beta-trisilicon tetranitride, substitutional phosphorus impurity at the silicon site paired with a substitutional boron impurity at the silicon site, charge -1, spin 1/2, about C1 symmetry, nucleus: Si with 4 N at 1.73 to 1.74 Å, 4.89 Å from the atom with the most spin by DD-PBE0 on HSE06 geometries (remark: this charge is never the stable one; the isotropic part lacks core polarization) -> isotropic hyperfine interaction with the ²⁹Si nucleus -33.1 MHz, anisotropic HF interaction constant b for ²⁹Si (defined by A∥ = a + 2b) -1.83 MHz
loss of the CH₃CH(CH₂)CH₃ ligand from Al(CH₃CH(CH₂)CH₃)Cl₂* to form AlCl₂* and CH₃CH(CH₂)CH₃* on the Al-terminated (110) surface of Al₃Ta by harmonic transition-state theory on r2SCAN+rVV10//rev-vdW-DF2 (remark: the same calculation in rev-vdW-DF2 missed its lab check on barriers) -> log10 of the forward rate constant in s⁻¹ at 200 °C 6.5, log10 of the forward rate constant in s⁻¹ at 300 °C 7.9, log10 of the forward rate constant in s⁻¹ at 400 °C 8.6, 300 °C reverse rate constant per site at unit coverages, log10(k/s⁻¹) 13.1, log10 of the reactive uptake coefficient per gas-surface collision at T = 300 °C 0.0
oxygen vacancy with 2 neighboring O replaced by 2 N near the interface between amorphous SiO₂ and amorphous InGaZnO₄ (model 2), 2.3 Å into the amorphous InGaZnO4 from interface 1 by HISS (remark: one site in one model; shallow levels aren't counted; a nearby site is lower; a lower state of another sort isn't counted; the defect moves or rebonds away from this site; includes a wider rearrangement of the stack; its depth differs with its charge) -> energetically favored charge state with the Fermi level at the top of the valence band of amorphous InGaZnO₄ 4 e, defect charge state with the Fermi level at the conduction band edge of amorphous InGaZnO₄ 0.00 e
hydroxylated monoclinic HfO2(-111), with 2.3 terminal OH and 2.3 bridging OH per nm², Cl atom (in Cl3Hf; bonded to Hf, and to Hf of the surface; Cl-Hf 2.50 Å, Cl-surface Hf 2.69 Å) of the adsorbed product of the step O-H* + HfCl4 → O-HfCl3* + HCl, coverage 0.76 per nm² by r2SCAN ΔSCF on r2SCAN+rVV10 geometries (remark: not checked against measurements; the product may have lower forms) -> Cl 2p3/2 binding energy shift relative to Cl bonded to Hf in gas-phase HfCl₄ -2.20 eV, Cl 2p3/2 binding-energy shift excluding final-state relaxation, relative to Cl bound to Hf in gaseous HfCl₄ -0.95 eV, Cl 2p3/2 BE shift due to final-state effects, referenced to Cl bound to Hf in HfCl₄ vapor -1.25 eV
clean molybdenum (110) surface, dicarbonyl(methylcyclopentadienyl)(nitrosyl)molybdenum adsorbed on a full inhibitor layer of (dimethylamino)trimethylsilane (bound by SiMe3(NMe2) → SiC5H14N* + ½ H2; 2.0 per nm²), 1.54 nm² cell by r2SCAN+rVV10 (remark: not checked against measurements; it binds more strongly between the inhibitors) -> E_ads of the molecule (negative = bound) -0.53 eV
YPdGa [Pnma, #62], axes b < a < c by DFT-r2SCAN -> a-axis length 6.986 Å, b-axis lattice constant 4.455 Å, c-axis lattice parameter 7.556 Å
otherwise H-passivated Si(001)-2×1 surface, reaction Si2H6(g) → SiH3* + SiH3* (dissociative adsorption) at neighbouring atoms of two dimers in one row (bare Si and bare Si), 2.36 nm² cell by r2SCAN+rVV10 -> Si–Si interatomic distance in the product geometry, shorter of the two new bonds 2.34 Å, d_Si–Si in the final state (FS), longer of two bonds formed 2.35 Å
a-Al₂O₃ (7.2 OH/nm²), reaction O-H* + WCl5 → O-WCl4* + HCl, 1.11 nm² cell, gas at 10 Pa by transition-state theory on optB88-vdW//r2SCAN+rVV10 (remark: not checked against measurements; one patch of a glass that a learned potential made; the slab has a lower form; with estimated vibrations) -> E_a,des of the gaseous product at 250 °C (Arrhenius) 0.33 eV, common logarithm of k_des in s⁻¹ for the volatile product at 250 °C 12.7